{"compound": "NbRe gate on a-ZrO2", "method": "r²SCAN", "remark": "a learned potential made the glass; this method failed a lab check: effective work function on HfO₂", "effective metal work function [eV]": 3.96}
{"compound": "Ir3Si gate on a-HfO2", "method": "r²SCAN", "remark": "a learned potential made the glass; this method failed a lab check: effective work function on HfO₂", "effective metal work function [eV]": 4.63}
{"compound": "Pd3Ta gate on a-HfO2", "method": "r²SCAN", "remark": "a learned potential made the glass; this method failed a lab check: effective work function on HfO₂", "effective metal work function [eV]": 4.43}
{"compound": "Ni3Be on amorphous SiO2", "method": "r²SCAN", "remark": "a learned potential made the glass", "effective metal work function [eV]": 4.22, "work function of the metal surface exposed by separating the interface [eV]": 4.53, "work of separation with slabs frozen at the interface geometry [J/m^2]": 0.781}
{"compound": "Ta3Sb gate on a-ZrO2", "method": "r²SCAN", "remark": "a learned potential made the glass; this method failed a lab check: effective work function on HfO₂", "effective metal work function [eV]": 4.14}
{"compound": "HfSr gate on a-HfO2", "method": "r²SCAN", "remark": "a learned potential made the glass; this method failed a lab check: effective work function on HfO₂", "effective metal work function [eV]": 3.32}
{"compound": "Cd3Mo gate on a-HfO2", "method": "r²SCAN", "remark": "a learned potential made the glass; this method failed a lab check: effective work function on HfO₂", "effective metal work function [eV]": 3.85}
{"compound": "HfZr gate on a-HfO2", "method": "r²SCAN", "remark": "a learned potential made the glass; this method failed a lab check: effective work function on HfO₂", "effective metal work function [eV]": 3.52}
{"compound": "Mo3Ga gate on a-HfO2", "method": "r²SCAN", "remark": "a learned potential made the glass; this method failed a lab check: effective work function on HfO₂", "effective metal work function [eV]": 3.99}
{"compound": "Cr3Al gate on a-Al2O3", "method": "r²SCAN", "remark": "a learned potential made the glass; this method failed a lab check: effective work function on HfO₂", "effective metal work function [eV]": 3.97}
{"compound": "PtZn gate on a-SiO2", "method": "r²SCAN", "remark": "a learned potential made the glass", "effective metal work function [eV]": 3.98, "work function of the metal surface exposed by separating the interface [eV]": 4.33, "work of separation with slabs frozen at the interface geometry [J/m^2]": 0.308}
{"compound": "Pb3Ru gate on a-HfSiO4", "method": "r²SCAN", "remark": "a learned potential made the glass; this method failed a lab check: effective work function on HfO₂", "effective metal work function [eV]": 4.23}
{"compound": "BaGa on amorphous HfO2", "method": "r²SCAN", "remark": "a learned potential made the glass; this method failed a lab check: effective work function on HfO₂", "effective metal work function [eV]": 3.28}
{"compound": "ReTi gate on a-HfO2", "method": "r²SCAN", "remark": "a learned potential made the glass; this method failed a lab check: effective work function on HfO₂", "effective metal work function [eV]": 3.67}
{"compound": "Ta3Ni gate on a-HfO2", "method": "r²SCAN", "remark": "a learned potential made the glass; this method failed a lab check: effective work function on HfO₂", "effective metal work function [eV]": 3.85}
{"compound": "Ta3Si gate on a-HfSiO4", "method": "r²SCAN", "remark": "a learned potential made the glass; this method failed a lab check: effective work function on HfO₂", "effective metal work function [eV]": 4.17}